First-principles data

anion-doped polar o-HfO2 with 3.12% of the anion sites occupied by N and 1.56% of the O sites vacant as charge compensation, film orientation: (001), biaxial strain: +2%, cell: Hf32O61N2, single domain, long axis: 1, polarization direction (fluorite reference): 3 / DFT-PBEsol (remark: not checked against measurements) / stiffness coefficient C44 82 GPa / stiffness coefficient C55 72 GPa / stiffness coefficient C66 104 GPa
erbium-doped Hf0.5Zr0.5O2 in the polar Pca2_1 phase, Er on 18.8% of cation sites with compensating V_O on 4.69% of O sites, zero external stress, one Hf13Zr13Er6O61 SQS supercell, one domain, index 1 for the long axis and 3 for the polar axis, pointing along P relative to fluorite / DFT (LDA) (remark: not checked against measurements; the polar phase is strongly distorted; a more distorted form of the stress-free polar phase is lower) / stiffness coefficient C44 67 GPa / stiffness coefficient C55 66 GPa / stiffness coefficient C66 86 GPa
orthorhombic Pca2_1 Hf0.5Zr0.5O2 with Al and Y on 6.25% and 6.25% of the cation sites and compensating V_O on 3.12% of the O sites, zero external stress, one Hf14Zr14Al2Y2O62 SQS supercell, one domain, index 1 for the long axis and 3 for the polar axis, pointing along P relative to fluorite / hybrid DFT (HSE06) (remark: not checked against measurements) / stiffness coefficient C44 58 GPa / stiffness coefficient C55 46 GPa / stiffness coefficient C66 83 GPa
orthorhombic Pca2_1 Hf0.5Zr0.5O2 with Gd and Ga on 3.12% and 3.12% of the cation sites and compensating V_O on 1.56% of the O sites, zero external stress, one Hf15Zr15GdGaO63 SQS supercell, one domain, index 1 for the long axis and 3 for the polar axis, pointing along P relative to fluorite / r²SCAN+rVV10 (remark: not checked against measurements) / stiffness coefficient C44 79 GPa / stiffness coefficient C55 77 GPa / stiffness coefficient C66 116 GPa
o-Hf0.5Zr0.5O2 (Pca2₁, polar), (101) film, +3% biaxial strain, Hf16Zr16O64 SQS cell, single domain, axis 1 = long axis, axis 3 ∥ P (fluorite reference) / DFT-PBEsol (remark: not checked against measurements) / stiffness coefficient C44 71 GPa / stiffness coefficient C55 32 GPa / stiffness coefficient C66 93 GPa
orthorhombic Pca2_1 ZrO2 with La and Ge on 12.5% and 6.25% of the cation sites and compensating V_O on 3.12% of the O sites, zero external stress, one Zr26La4Ge2O62 SQS supercell, one domain, index 1 for the long axis and 3 for the polar axis, pointing along P relative to fluorite / r²SCAN+rVV10 (remark: not checked against measurements; the polar phase is strongly distorted; a more distorted form of the stress-free polar phase is lower) / stiffness coefficient C44 56 GPa / stiffness coefficient C55 49 GPa / stiffness coefficient C66 77 GPa
magnesium-doped Hf0.5Zr0.5O2 in the polar Pca2_1 phase, Mg on 6.25% of cation sites with compensating V_O on 3.12% of O sites, (111) film, +2% biaxial strain, Hf15Zr15Mg2O62 SQS cell, single domain, axis 1 = long axis, axis 3 ∥ P (fluorite reference) / r²SCAN+rVV10 (remark: not checked against measurements) / stiffness coefficient C44 70 GPa / stiffness coefficient C55 60 GPa / stiffness coefficient C66 88 GPa
polar orthorhombic (Pca21) HfO2 with In on 18.8% of the cation sites and compensating vacancies on 4.69% of the O sites, stress-free, one quasi-random Hf26In6O61 cell, single domain, axis 1 the long one and 3 along the polarization as counted from fluorite / DFT-PBEsol (remark: not checked against measurements) / stiffness coefficient C44 61 GPa / stiffness coefficient C55 51 GPa / stiffness coefficient C66 87 GPa
polar orthorhombic (Pca21) HfO2 with Sc on 6.25% of the cation sites and compensating vacancies on 1.56% of the O sites, (111) film at 0% biaxial strain, one quasi-random Hf30Sc2O63 cell, single domain, axis 1 the long one and 3 along the polarization as counted from fluorite / DFT-PBEsol (remark: not checked against measurements) / stiffness coefficient C44 85 GPa / stiffness coefficient C55 85 GPa / stiffness coefficient C66 122 GPa
Pca2₁ Hf0.5Zr0.5O2 with 6.25% Sn on the cation sites, (111) film, 0% biaxial strain, Hf15Zr15Sn2O64 SQS cell, single domain, axis 1 = long axis, axis 3 ∥ P (fluorite reference) / DFT (LDA) (remark: not checked against measurements) / stiffness coefficient C44 91 GPa / stiffness coefficient C55 93 GPa / stiffness coefficient C66 135 GPa
polar orthorhombic (Pca21) HfO2, (111) film at -2% biaxial strain, single domain, axis 1 the long one and 3 along the polarization as counted from fluorite / DFT (LDA) (remark: not checked against measurements) / stiffness coefficient C44 100 GPa / stiffness coefficient C55 112 GPa / stiffness coefficient C66 155 GPa
Pca2₁ ZrO2 with 12.5% Te on the cation sites, zero external stress, one Zr28Te4O64 SQS supercell, one domain, index 1 for the long axis and 3 for the polar axis, pointing along P relative to fluorite / r²SCAN+rVV10 (remark: not checked against measurements) / stiffness coefficient C44 87 GPa / stiffness coefficient C55 89 GPa / stiffness coefficient C66 109 GPa
orthorhombic Pca2_1 HfO2 with Gd and Si on 6.25% and 3.12% of the cation sites and compensating V_O on 1.56% of the O sites, zero external stress, one Hf29Gd2SiO63 SQS supercell, one domain, index 1 for the long axis and 3 for the polar axis, pointing along P relative to fluorite / r²SCAN+rVV10 (remark: not checked against measurements) / stiffness coefficient C44 78 GPa / stiffness coefficient C55 74 GPa / stiffness coefficient C66 116 GPa
polar orthorhombic (Pca21) Hf0.5Zr0.5O2 with S on 3.12% of the anion sites, zero external stress, one Hf16Zr16O62S2 SQS supercell, one domain, index 1 for the long axis and 3 for the polar axis, pointing along P relative to fluorite / hybrid DFT (HSE06) (remark: not checked against measurements) / stiffness coefficient C44 82 GPa / stiffness coefficient C55 88 GPa / stiffness coefficient C66 126 GPa
strontium-doped ZrO2 in the polar Pca2_1 phase, Sr on 3.12% of cation sites with compensating V_O on 1.56% of O sites, (001) film, -3% biaxial strain, Zr31SrO63 SQS cell, single domain, axis 1 = long axis, axis 3 ∥ P (fluorite reference) / DFT (r2SCAN) (remark: not checked against measurements) / stiffness coefficient C44 88 GPa / stiffness coefficient C55 93 GPa / stiffness coefficient C66 134 GPa
Pca2₁ Hf0.5Zr0.5O2 with 6.25% Ce on the cation sites, (001) film, +2% biaxial strain, Hf15Zr15Ce2O64 SQS cell, single domain, axis 1 = long axis, axis 3 ∥ P (fluorite reference) / r²SCAN+rVV10 (remark: not checked against measurements) / stiffness coefficient C44 84 GPa / stiffness coefficient C55 69 GPa / stiffness coefficient C66 102 GPa
potassium-doped ZrO2 in the polar Pca2_1 phase, K on 6.25% of cation sites with compensating V_O on 4.69% of O sites, zero external stress, one Zr30K2O61 SQS supercell, one domain, index 1 for the long axis and 3 for the polar axis, pointing along P relative to fluorite / DFT-PBEsol (remark: not checked against measurements; a more distorted form of the stress-free polar phase is lower) / stiffness coefficient C44 71 GPa / stiffness coefficient C55 71 GPa / stiffness coefficient C66 93 GPa
chromium-doped HfO2 in the polar Pca2_1 phase, Cr on 6.25% of cation sites with compensating V_O on 1.56% of O sites, zero external stress, one Hf30Cr2O63 SQS supercell, one domain, index 1 for the long axis and 3 for the polar axis, pointing along P relative to fluorite / DFT (LDA) (remark: not checked against measurements) / stiffness coefficient C44 91 GPa / stiffness coefficient C55 88 GPa / stiffness coefficient C66 133 GPa
layered Sr-doped Pca2₁ HfO2, Sr on 6.25% of cation sites filling adjacent cation planes ⊥ b in turn, with compensating vacancies on 3.12% of O sites, zero stress, Hf30Sr2O62 supercell, single domain, axis 1 ∥ long axis, axis 3 ∥ P (fluorite reference) / hybrid DFT (HSE06) (remark: not checked against measurements) / stiffness coefficient C44 88 GPa / stiffness coefficient C55 64 GPa / stiffness coefficient C66 106 GPa
Lu/Ta co-substituted Pca2₁ ZrO2 (Lu on 12.5% of cation sites, Ta on 12.5% of cation sites), zero external stress, one Zr24Lu4Ta4O64 SQS supercell, one domain, index 1 for the long axis and 3 for the polar axis, pointing along P relative to fluorite / DFT (r2SCAN) (remark: not checked against measurements) / stiffness coefficient C44 84 GPa / stiffness coefficient C55 78 GPa / stiffness coefficient C66 117 GPa
samarium-doped ZrO2 in the polar Pca2_1 phase, Sm on 18.8% of cation sites with compensating V_O on 4.69% of O sites, zero external stress, one Zr26Sm6O61 SQS supercell, one domain, index 1 for the long axis and 3 for the polar axis, pointing along P relative to fluorite / DFT (r2SCAN) (remark: not checked against measurements; the polar phase is strongly distorted) / stiffness coefficient C44 64 GPa / stiffness coefficient C55 54 GPa / stiffness coefficient C66 67 GPa
La/Nb co-substituted Pca2₁ HfO2 (La on 12.5% of cation sites, Nb on 12.5% of cation sites), zero external stress, one Hf24La4Nb4O64 SQS supercell, one domain, index 1 for the long axis and 3 for the polar axis, pointing along P relative to fluorite / DFT-PBEsol (remark: not checked against measurements) / stiffness coefficient C44 72 GPa / stiffness coefficient C55 60 GPa / stiffness coefficient C66 102 GPa
anion-doped polar o-ZrO2 with 3.12% of the anion sites occupied by N and 1.56% of the O sites vacant as charge compensation, zero stress, Zr32O61N2 supercell, single domain, axis 1 ∥ long axis, axis 3 ∥ P (fluorite reference) / DFT-PBEsol (remark: not checked against measurements) / stiffness coefficient C44 77 GPa / stiffness coefficient C55 79 GPa / stiffness coefficient C66 111 GPa
polar orthorhombic (Pca21) HfO2 with Sn on 6.25% of the cation sites, (111) film at +2% biaxial strain, one quasi-random Hf30Sn2O64 cell, single domain, axis 1 the long one and 3 along the polarization as counted from fluorite / DFT (LDA) (remark: not checked against measurements) / stiffness coefficient C44 90 GPa / stiffness coefficient C55 75 GPa / stiffness coefficient C66 123 GPa